DFT results

* HfZrAl4 in F-43m, No. 216: DFT (r2SCAN) shear modulus 106 GPa, Young's modulus 247 GPa, Poisson ratio 0.17, density 6.03 g/cm³, hydrostatic bulk modulus 125 GPa, universal anisotropy index 0.02
* monosodium phosphate (NaH2PO4) in P2_1/c, No. 14: DFT (r2SCAN) shear modulus 20.2 GPa, Young's modulus 51.2 GPa, Poisson ratio 0.27, density 2.40 g/cm³, hydrostatic bulk modulus 33.3 GPa, universal anisotropy index 0.85 [experiment: density = 2.36 g/cm³]
* CaCd2P2 in P-3m1, No. 164: DFT (r2SCAN) shear modulus 38.0 GPa, Young's modulus 94.7 GPa, Poisson ratio 0.25, density 4.84 g/cm³, hydrostatic bulk modulus 61.7 GPa, universal anisotropy index 0.08 [experiment: density = 4.87 g/cm³ (CaAl2Si2 type, X-ray density, X-ray diffraction)]
* KFeUS3 in Cmcm, No. 63: DFT (r2SCAN) shear modulus 15.6 GPa, Young's modulus 40.2 GPa, Poisson ratio 0.29, density 4.93 g/cm³, hydrostatic bulk modulus 29.6 GPa, universal anisotropy index 7.8
* TiVGeC in P6_3mc, No. 186: DFT (r2SCAN) shear modulus 112 GPa, Young's modulus 278 GPa, Poisson ratio 0.24, density 6.10 g/cm³, hydrostatic bulk modulus 177 GPa, universal anisotropy index 0.27
* Ni6SnSe2 in I4mm: DFT (r2SCAN) shear modulus 54.9 GPa, Young's modulus 144 GPa, Poisson ratio 0.31, density 8.37 g/cm³, hydrostatic bulk modulus 129 GPa, universal anisotropy index 0.03
* Ca2LaRuC4 in C2/m, No. 12: DFT (r2SCAN) shear modulus 24.5 GPa, Young's modulus 66.6 GPa, Poisson ratio 0.36, density 4.53 g/cm³, hydrostatic bulk modulus 75.6 GPa, universal anisotropy index 10
* IrSb2 in P2_1/c, No. 14: DFT (r2SCAN) shear modulus 82.5 GPa, Young's modulus 204 GPa, Poisson ratio 0.24, density 10.8 g/cm³, hydrostatic bulk modulus 127 GPa, universal anisotropy index 0.53 [experiment: density = 11.17 g/cm³ (arsenopyrite, 298 K)]